r²SCAN predicts that a neutral Te interstitial in Zn4Se3Te (I-42m) (32-atom cell, from the pure elements) has a ΔE$_{f}$ of 3.02 eV.
r²SCAN predicts that a neutral Al vacancy defect (VAl) (next to 4 Co, 3 Cu and 1 Ru) in RuCo$_{2}$CuAl$_{4}$ (R-3m) (supercell size: 32 atoms, reference: pure elements) has a ΔE$_{f}$ of 2.71 eV.
PBEsol predicts that a neutral Pd vacancy defect (VPd) in SrMg$_{4}$Pd$_{2}$ (P4$_{2}$/mnm) (supercell size: 28 atoms, reference: pure elements) has a ΔE$_{f}$ of 1.76 eV.
r²SCAN predicts that a neutral Ge vacancy defect (VGe) (next to 8 Ge, 2 Nb, 1 Si and 3 Ti) in Ti$_{3}$NbGe$_{5}$Si$_{3}$ (P2) (supercell size: 36 atoms, reference: pure elements) has a ΔE$_{f}$ of 1.60 eV.
r²SCAN gives a neutral B-on-As antisite in B8N3P4As (Pmm2) (64-atom cell, from the pure elements) a ΔE$_{f}$ of 0.21 eV.
MS1 predicts that a neutral Hg vacancy defect (VHg) (5-fold site) in terlinguaite (Hg$_{2}$OCl) (supercell size: 32 atoms, reference: pure elements) (remark: doubtful: it includes the strain energy of another functional's geometry) has a ΔE$_{f}$ of 2.35 eV.
HSE06 gives a neutral Zn-on-Ag antisite (ZnAg) (14-fold site) in LaAg$_{9}$Zn$_{3}$ (P-1) (supercell size: 26 atoms, reference: pure elements) (remark: doubtful: it includes the strain energy of another functional's geometry) a ΔE$_{f}$ of -0.03 eV.
HSE06 predicts that a neutral Au vacancy in Ti2MoAu (P4/mmm) (32-atom cell, from the pure elements) (remark: doubtful: it includes the strain energy of another functional's geometry) has a ΔE$_{f}$ of 2.43 eV.
revTPSS predicts that a neutral Sc vacancy (site 2 of 2) in Sc3Ga2Al3P8 (Cmm2) (32-atom cell, from the pure elements) (remark: doubtful: it includes the strain energy of another functional's geometry) has a ΔE$_{f}$ of 4.40 eV.
SOGGA11 predicts that a neutral Mo-on-Ni antisite (MoNi) in MoFeRhNi (I-4m2) (supercell size: 36 atoms, reference: pure elements) (remark: doubtful: it includes the strain energy of another functional's geometry) has a ΔE$_{f}$ of 0.97 eV.
r²SCAN+rVV10 predicts that a neutral S vacancy defect (VS) in spinel Sc$_{2}$MnS$_{4}$ (supercell size: 28 atoms, reference: pure elements) (remark: not the ground state; doubtful: it includes the strain energy of another functional's geometry) has a ΔE$_{f}$ of 5.19 eV.
WC predicts that a neutral Cu vacancy in Li3CuCl4 (R3m) (32-atom cell, from the pure elements) (remark: doubtful: it includes the strain energy of another functional's geometry) has a ΔE$_{f}$ of -0.12 eV.